Calculated properties

a-SiO₂ with a surface OH coverage of 4.1 per nm², reaction MoF6 → MoF5* + F* at a full inhibitor layer of (dimethylamino)trimethylsilane (bound by SiMe3(NMe2) + H* → SiC3H9* + C2H7N; 2.8 per nm²), 1.45 nm² periodic slab, gas held at 10 Pa by transition-state theory on rev-vdW-DF2//r2SCAN+rVV10 (remark: not checked against measurements; from a constrained structure, not a true saddle; includes a rearrangement of the surface; one patch of a glass that a learned potential made; the slab has a lower form; with estimated vibrations) => log10 of the rate constant of the reaction from the adsorbed state in s⁻¹ (400 °C) 3.4
a-Al₂O₃ with a surface OH coverage of 7.2 per nm², reaction [C4H12NSi]* + Mo(PhEt)2 → [C4H12NSi]Mo(PhEt)* + PhEt (Mo(PhEt)2 = bis(ethylbenzene)molybdenum) at a full inhibitor layer of bis(dimethylamino)dimethylsilane (bound by SiMe2(NMe2)2 + H* → SiC4H12N* + C2H7N; 1.8 per nm²), 1.11 nm² surface unit cell by optB88-vdW//r2SCAN+rVV10 (remark: not checked against measurements; crowded by its periodic images; from a constrained structure, not a true saddle; one patch of a glass that a learned potential made; the slab has a lower form) => activation barrier (from the adsorbed state) 2.08 eV
cuprous oxide [Pn-3m, #224], substitutional N impurity at the O site (N_O), minimum-energy configuration at every charge state by DD-r2SCAN (remark: not checked against measurements) => transition level above valence band (0/-1) 0.59 eV, pressure coefficient of the transition level's height above the valence band (0/-1) -4 meV/GPa, pressure coefficient of the transition level's depth below the conduction band (0/-1) 25 meV/GPa
C [Fd-3m], O on C's site, neutral, 2 unpaired electrons by PBEsol (remark: from a small supercell, whose images affect the defect strongly) => distance from O to C (the 2 nearest C) 1.43 Å, stretching force constant between O and C (the 2 nearest C) 13.8 eV/Å², distance from O to C (the 3rd to 4th nearest C) 2.00 Å, stretching force constant between O and C (the 3rd to 4th nearest C) 5.8 eV/Å²
pseudomorphic Co on Zn(0001), 2 monolayers by r2SCAN+rVV10 => work function 4.85 eV, shortest distance from the first layer to substrate Zn 2.57 Å, Bader charge per atom of the first layer 0.00 e, magnitude of the top layer's Hirshfeld spin moment per atom 1.90 μB, top layer's d-band centre relative to the Fermi level -1.67 eV
bare Ru(0001), reaction C4H10O3P* + H2 → BuPO3H2 + H* at a full inhibitor layer of butylphosphonic acid (bound by BuPO3H2 → PC4H10O3* + ½ H2; 5.7 per nm²), 1.57 nm² cell by RPBE//r2SCAN+rVV10 (remark: r2SCAN+rVV10 missed its lab check on layers' densities and losses; includes a rearrangement of the surface) => activation barrier (from the adsorbed state) 1.71 eV
adsorbed atomic Br on Al/Sc-terminated, (111)-oriented Al₃Sc predosed with N to a coverage of 12.1 × 10¹⁴ atoms/cm², 1.16 nm² surface supercell by rev-vdW-DF2 (remark: the surface itself rearranges; the layer rearranges into a lower form than its reference; an adsorbed state may be short-lived; the layer has a lower arrangement that the search missed; may include a further rebuilding of the surface) => shortest bond from adsorbate Br to surface Al 2.53 Å
MoCl₅ adsorbed at the bare (110) facet of InP, molecular adsorption, coverage 0.68 nm⁻² by RPBE-D3//r2SCAN+rVV10 (remark: the same calculation in r2SCAN+rVV10 missed its lab check; partly dissociated, with a bond stretched by over 18%) => adsorption energy (negative if bound) -1.87 eV
single gas-phase pair of neutral Si and La atoms, most stable electronic state found, E = 0 for the dissociated atoms by scalar-relativistic PBE0 (remark: not checked against measurements) => interaction energy (2 Å apart) -0.853 eV, interaction energy (2.2 Å apart) -2.500 eV
freestanding (100)-oriented tetragonal HfO₂ (P42/nmc) thin film with a thickness of 8 cation layers, hkl in the 3.6 × 3.6 × 5.2 Å cell setting, O → 2 F substitution at a coverage of 1 per 37 Å² on each surface by r2SCAN on r2SCAN+rVV10 geometries (remark: not checked against measurements; it may have no barrier to the lower form; rough, as the bare film leaves this phase; only metastable) => energy change from the bare film (per O replaced by 2 F, taking up HF and giving off H2O, negative if favorable) -2.241 eV
rutile TiO2, (001) film strained 25% of the way to the lattice of IrO2, space group P42/mnm by r2SCAN+rVV10 (remark: not checked against measurements) => share of O in the valence band edge 0.98, share of Ti in the conduction band edge 0.97
a free-standing (011) film of 8 cation layers cut from polar orthorhombic (Pca21) Hf0.5Zr0.5O2, polar axis c, Hf and Zr in alternate planes, with 1 NH3 taken up on each face per 37 Å² cell by r2SCAN+rVV10 (remark: not checked against measurements; it may have no barrier to the lower form; sensitive to the arrangement of H; only metastable; the k-mesh can miss a band edge) => electron affinity (from the bulk band edge, polarization's positive face) 0.97 eV, electron affinity (from the bulk band edge, polarization's negative face) 3.04 eV
O interstitial in amorphous In-Ga-O (In:Ga = 1:5), at a site where it rests at charge 0 as a peroxide ion, with O bonded to Ga at 1.88 Å, In at 2.13 Å, and O bonded to Ga at 1.86 Å by HSE06 (relaxed in HSE06) (remark: a learned potential made the glass; not checked against measurements, and a related check on crystals missed; one site in one model; includes a lasting rearrangement of the glass) => effective correlation energy U -0.79 eV
H/Si(001)-(2×1) with one subsurface Ge atom under the active site, reaction Si2H6(g) + H* → SiH3* + SiH4(g) (exchange with a surface group; the molecule's Si atom gives one of its own H atoms to the leaving group, and takes the surface's) at a surface Si atom, surface cell area 2.36 nm² by r2SCAN+rVV10 => length of the new Si-Si bond in the product 2.33 Å, length of the new Si-H bond in the product 1.49 Å
the gas-phase reaction Mg(hfac)2 → Mg(hfac) + hfac, hfac: hexafluoroacetylacetonato by PBE0-D3(BJ) (remark: not checked against measurements) => bond dissociation enthalpy at 298 K 536.6 kJ/mol, reaction entropy at 298 K and 1 bar 227 J/(mol K)
gas-phase reaction Si(tBu)4 → Si(tBu)3 + tBu by r2SCAN-D4//PBE0-D3(BJ) => bond dissociation enthalpy at 298 K 245.0 kJ/mol
amorphous multicomponent oxide with In, Ga and Zn cations in a mole ratio of 2:1:1, Zn atom (bonded to 4 O at 1.87 to 2.04 Å), undefected host, quenched structure no. 6 by r2SCAN with semicore states (remark: such values missed their lab check; a learned potential made the glass; the sign means little, as η is near 1) => quadrupole coupling C_Q of ⁶⁷Zn 18.5 MHz
bare W(110) slab, reaction Mo(NtBu)2(NMe2)2 → Mo(NtBu)(NMe2)2* + NtBu* (Mo(NtBu)2(NMe2)2 = bis(tert-butylimido)bis(dimethylamido)molybdenum) at a full inhibitor layer of (dimethylamino)trimethylsilane (bound by SiMe3(NMe2) → SiC5H14N* + ½ H2; 2.0 per nm²), 1.48 nm² periodic slab, gas held at 10 Pa by transition-state theory on r2SCAN+rVV10 (remark: not checked against measurements; from a constrained structure, not a true saddle; its electronic state is in doubt; the final products' energy is unknown; the inhibitors move aside, over an unknown barrier; with estimated vibrations) => log10 of the net rate per site in s⁻¹, ignoring competing reactions (150 °C) -63.6, log10 of the net rate per site in s⁻¹, ignoring competing reactions (250 °C) -52.7, log10 of the net rate per site in s⁻¹, ignoring competing reactions (350 °C) -45.3
gaseous PdOCl, name: chlorooxopalladium by ωB97X-D3(BJ) => zero-point energy 0.084 eV
bare Mo(110) slab, reaction MoCl5 → MoCl4* + Cl* at a full inhibitor layer of butylphosphonic acid (bound by BuPO3H2 → PC4H10O3* + ½ H2; 5.9 per nm²), less one molecule per cell,, 1.54 nm² surface unit cell by rev-vdW-DF2//r2SCAN+rVV10 (remark: not checked against measurements; an unconfirmed saddle; the adsorbed precursor is ionized, so this holds only at about one per cell; the inhibitors move aside, over an unknown barrier; the reference layer relaxed to a lower form) => activation barrier (from the adsorbed state) 1.41 eV
reduced-density amorphous InGaZnO₄ (ρ = 4.75 g cm⁻³), O atom (bonded to 1 In, 1 Ga and 2 Zn at 1.82 to 2.40 Å), undefected host, quenched structure no. 7 by r2SCAN with semicore states (remark: such values missed their lab check; a learned potential made the glass) => quadrupole coupling C_Q of ¹⁷O 2.79 MHz
single gas-phase pair of neutral Zn and Tc atoms, most stable electronic state found, E = 0 for the dissociated atoms by scalar-relativistic MP2 (remark: not checked against measurements) => interaction energy (0.3 Å apart) 8206.6 eV, interaction energy (0.35 Å apart) 5522.8 eV, interaction energy (0.4 Å apart) 3821.7 eV, interaction energy (0.45 Å apart) 2734.6 eV, interaction energy (0.5 Å apart) 2015.0 eV, interaction energy (0.6 Å apart) 1063.9 eV
β-Si₃N₄(0001) with 6.0 × 10¹⁴ NH₂/cm² and 6.0 × 10¹⁴ NH/cm², etch step (*N)2(*NH)Si(OCH3) + HF(g) → (*N)2SiF(OCH3)···*NH2 (HF adding across the Si-N back bond (to *NH)), 1.50 nm² supercell by HSE06-D3(BJ)//r2SCAN+rVV10 with a CCSD(T) cluster correction (remark: not checked against measurements) => adsorption energy before reaction (negative if bound) -0.69 eV, reaction energy (from the separated reactants to the product) 0.52 eV
single gas-phase pair of neutral Os and Au atoms, energy: CM frame, scattering: classical, potential: repulsive part, state: lowest found by scalar-relativistic LDA (remark: not checked against measurements) => momentum-transfer cross section (at 100 eV) 5.47 Å², momentum-transfer cross section (at 300 eV) 3.71 Å², momentum-transfer cross section (at 1000 eV) 2.25 Å², momentum-transfer cross section (at 3000 eV) 1.33 Å²